CuPt-ordered In2PAs(11-20) surface in R3m, film 6.3 angstroms in thickness; PBE+D4 (remark: doubtful: it includes the strain energy of another functional's geometry); surface energy: 0.7 J m-2
PtSTe(11-20) surface in P3m1, film 9.6 angstroms in thickness; PET-MAD-S 1.6 (machine-learned potential); surface energy: 1.0 J m-2
YScInN3 in I4mm, (110) surface, 9.4 Å film; PET-OMat-S (machine-learned potential); surface energy: 0.8 J m-2
rutile-type ZrO2(001) surface, film 4.9 angstroms in thickness; LAK (remark: doubtful: it includes the strain energy of another functional's geometry); surface energy: 2.3 J m-2; vs experimental value: ZrO2 (monoclinic, P21/c): mean surface energy = 2.9 J/m² (surface enthalpy, hydrated surface, averaged over facets, calorimetry on nanoparticles)
HfTa2C3(001) surface in I4/mmm, film 13.5 angstroms in thickness; vdW-DF-cx (remark: doubtful: it includes the strain energy of another functional's geometry); surface energy: 2.1 J m-2
tetragonal BaFe2As2 in I4/mmm, (100) surface, 11.7 Å film; r2SCAN+rVV10 (remark: doubtful); surface energy: 1.6 J m-2
Mn3Ir(0001) surface in P63/mmc, film 4.0 angstroms in thickness; DFT-PBEsol (remark: doubtful); surface energy: 2.9 J m-2
Mg4CdO5 in Immm, (010) surface, 4.4 Å film; PBE+D3 (remark: doubtful: it includes the strain energy of another functional's geometry); surface energy: 1.2 J m-2
Mo(110) surface in Im-3m, film 13.2 angstroms in thickness; PET-OMat-S (machine-learned potential); surface energy: 2.8 J m-2; vs experimental value: Mo (bcc, Im-3m): mean surface energy = 2.2 J/m²
WMoN2(11-20) surface in P3m1, film 7.3 angstroms in thickness; DFT-PBEsol; surface energy: 1.6 J m-2
TiHfCN in P4/mmm, (110) surface, 4.4 Å film; PET-OMat-S (machine-learned potential); surface energy: 1.5 J m-2
CuZn3(0001) surface in P63/mmc, film 8.6 angstroms in thickness; DFT-PBEsol (remark: doubtful: it includes the strain energy of another functional's geometry); surface energy: 1.2 J m-2
anti-CdCl2-type Cs2O(11-20) surface, film 8.2 angstroms in thickness; DFT (LDA) (remark: doubtful: it includes the strain energy of another functional's geometry); surface energy: 0.2 J m-2
YScN2(110) surface in P4/mmm, film 11.8 angstroms in thickness; DFT-r2SCAN (remark: doubtful: it includes the strain energy of another functional's geometry); surface energy: 1.1 J m-2
MnP-type NiSi in Pnma, (001) surface, 11.3 Å film; DFT-PBEsol (remark: doubtful: it includes the strain energy of another functional's geometry); surface energy: 2.1 J m-2
wurtzite BP in P63mc, (11-20) surface, 7.9 Å film; PET-OMat-S (machine-learned potential); surface energy: 1.7 J m-2
PbSi2Ge3 in I-4m2, (100) surface, 8.2 Å film; DFT-PBE; surface energy: 0.7 J m-2
Zr3N2(0001) surface in R-3c, film 5.2 angstroms in thickness; DFT (LDA) (remark: doubtful: it includes the strain energy of another functional's geometry); surface energy: 2.7 J m-2
CsInO2(11-20) surface in P63/mmc, film 3.4 angstroms in thickness; LAK (remark: doubtful: it includes the strain energy of another functional's geometry); surface energy: 0.3 J m-2
CoFe(010) surface in Cmme, film 7.9 angstroms in thickness; DFT-r2SCAN (remark: doubtful: it includes the strain energy of another functional's geometry); surface energy: 2.5 J m-2
rock-salt TaC in Fm-3m, (110) surface, 4.8 Å film; DFT-PBEsol (remark: doubtful: it includes the strain energy of another functional's geometry); surface energy: 3.8 J m-2; vs experimental value: TaC (phase not stated): mean surface energy = 1.29 J/m² (1373 K)
alpha-Ga2O3(0001) surface, film 11.2 angstroms in thickness; PET-MAD-S 1.6+D3(BJ) (machine-learned potential); surface energy: 1.5 J m-2
WMo2 in I4/mmm, (110) surface, 4.4 Å film; DFT-PBEsol; surface energy: 3.2 J m-2
TaNbP4 in Cm, (010) surface, 6.5 Å film; DFT-PBEsol; surface energy: 2.1 J m-2